## rhombohedral In6 O12 W1 [R-3], (11-20) in-plane biaxial strain of +1.5%, no out-of-plane cell relaxation
GGA-PBEsol results
mean in-plane stress, positive in tension: 5.283 GPa

## tetragonal Te3 Ti1 [P4/mmm]
r²SCAN results
density of states within about 0.2 eV of the Fermi level: 0.488 states/eV per atom
spin polarisation near the Fermi level: 47.05 %
largest spin moment on one atom: 1.644 μB

## orthorhombic Te4 Ti1 W1 [Cmm2]
rev-vdW-DF2 results
density of states within about 0.2 eV of the Fermi level: 0.681 states/eV per atom

## monoclinic Sn5 Sr1 Te6 [C2/m]
PET-OMat-S (machine-learned potential) results
remark: without LO-TO splitting
highest zone-center phonon: 121 cm-1

## cubic Ba3 Po4 Sr1 [Pm-3m]
B1WC results
calculated band gap: 2.23 eV

## orthorhombic Ga3 N8 Y5 [C222]
GGA-PBEsol results
hole mass (harmonic mean over directions): 0.425 m_e
median energy of the optical transitions: 4.649 eV

## orthorhombic O5 P2 Sr2 [Immm], fixed Sr$_2$B$_2$O$_5$ cell
GGA-PBEsol results
mean distance to the nearest neighbour: 1.759 Å
mean distance from the P site to its 3 nearest neighbours: 1.589 Å

## Mg2RuH6 [Fm-3m], +2% uniaxial strain along [111]
WC results
calculated band gap: 3.00 eV

## TaNb3P4 [Cm]
r²SCAN results
volume: 15.9 Å³/atom

## rhombohedral Mo1 Re1 S2 Se2 [R3m]
rev-vdW-DF2 results
volume: 18.8 Å³/atom

## MnRh [Pm-3m], spins parallel
PBEsol+SOC results
density of states within about 0.4 eV of the Fermi level: 0.779 states/eV per atom
largest spin moment on one atom: 3.391 μB
largest orbital moment on one atom, in size: 0.023 μB
experiment: MnRh (tetragonal CuAu (L1_0) type, P4/mmm): ordered moment 2.3 μB (for Mn, 77 K, neutron diffraction)

## rhombohedral C1 Ge6 Si3 [R3m]
rMS-RPBEl results
calculated band gap: 0.00 eV

## trigonal Ba1 Mn1 O6 Os1 [P312]
r²SCAN results
magnetic moment: 0.42 μB/atom

## hexagonal Hf1 Mo1 N2 [P-6m2], (10-10) in-plane biaxial strain of -2.25%, no out-of-plane cell relaxation
r²SCAN results
mean distance to the nearest neighbour: 2.157 Å
shortest distance from N to its first shell of neighbours: 2.111 Å
longest distance from N to its first shell of neighbours: 2.311 Å

## YAgCuZn [F-43m]
DFT-LDA results
density of states within about 0.2 eV of the Fermi level: 0.707 states/eV per atom
mean Fermi velocity: 4.841 10⁵ m/s

## hexagonal Mg1 Se2 Zn1 [P-6m2], uniaxial strain ε = +3% along [0001]
DFT-LDA results
remark: without LO-TO splitting
highest zone-center phonon: 338 cm-1

## cubic Al1 F6 Mo1 [Fm-3m]
DFT-LDA results
magnetic moment: 0.38 μB/atom

## orthorhombic Ag1 Au2 Cu1 In4 Te8 [Amm2], +1% biaxial strain parallel to (001)
r²SCAN results
volume: 32.9 Å³/atom

## trigonal Hg1 Se1 Si1 [P3m1], at p = 2 GPa
DFT-LDA results
density of states within about 0.2 eV of the Fermi level: 0.296 states/eV per atom
mean Fermi velocity: 8.577 10⁵ m/s

## greenockite (CdS)
rSCAN results
calculated smallest direct gap: 1.426 eV
experiment: band gap 2.42 eV (hexagonal)

## Mg3ZnSTeSe2 [Amm2]
r²SCAN results
remark: without LO-TO splitting
highest zone-center phonon: 327 cm-1

## cubic Ge1 O5 Sr3 [P-43m]
GGA-PBEsol results
bulk modulus: 90 GPa

## ZnCu4In [F-43m]
GGA-PBEsol results
density of states within about 0.2 eV of the Fermi level: 0.413 states/eV per atom

## orthorhombic Mo1 Nb1 Se8 W2 [Imm2]
r2SCAN+D3(BJ) results
density of states within about 0.4 eV of the Fermi level: 0.308 states/eV per atom